First-principles data

Within RPBE on r2SCAN geometries, one impact of a neutral 15 eV Ar atom on clean ($\bar{1}$11) surface of monoclinic HfO$_{2}$ (incident along the normal, aimed at a point 0.1 Å from the middle of the widest gap between the top atoms, on a line that passes 0.30 Å from O 2.0 Å below the top and 1.78 Å from Hf 1.5 Å below the top, slab at 0 K, at the moment of the greatest force on the projectile) (remark: not checked against measurements; one trajectory, not a mean) is found to have an E$_{pot}$ − E$_{pot}$(slab at rest, projectile at ∞) of 11.24 eV.
One impact of a neutral 5 eV Cl atom on bare W(110) surface (incident along the normal, aimed at a point 0.1 Å from the highest W atom, on a line that passes 0.10 Å from W at the top and 1.48 Å from W 2.1 Å below the top, slab at 0 K, at the moment of the greatest force on the projectile) was studied in r2SCAN+rVV10 on r2SCAN geometries (remark: not checked against measurements; one trajectory, not a mean), where its E$_{pot}$ − E$_{pot}$(slab at rest, projectile at ∞) equals 4.20 eV.
Within r2SCAN+rVV10 on r2SCAN geometries, one impact of a neutral 14.3 eV Xe atom on bare Pt(111) surface (incident at 45° from the normal, on a line that passes 0.44 Å from Pt at the top and 1.89 Å from Pt at the top, slab at 0 K, at the moment of the greatest force on the projectile) (remark: not checked against measurements; one trajectory, not a mean) is found to have an E$_{pot}$ − E$_{pot}$(slab at rest, projectile at ∞) of 6.64 eV.
One impact of a neutral 25 eV Ar atom on Si(100)-(2×1) with H-saturated dimers (1 H on each dimer Si) (incident along the normal, aimed at a point 0.1 Å from the middle of the widest gap between the top atoms, on a line that passes 1.91 Å from Si 1.2 Å below the top and 0.15 Å from Si 2.5 Å below the top, slab at 0 K, at the moment of the greatest force on the projectile) was studied in RPBE on r2SCAN geometries (remark: not checked against measurements; one trajectory, not a mean), where its E$_{pot}$ − E$_{pot}$(slab at rest, projectile at ∞) equals 14.25 eV.
Within PBEsol on r2SCAN geometries, one impact of a neutral 5 eV Ar atom on (0001) face of graphite (incident at 60° from the normal, on a line that passes 1.62 Å from C at the top and 0.99 Å from C at the top, slab at 0 K, at the moment of the greatest force on the projectile) (remark: not checked against measurements; one trajectory, not a mean) is found to have an E$_{pot}$ − E$_{pot}$(slab at rest, projectile at ∞) of 0.89 eV.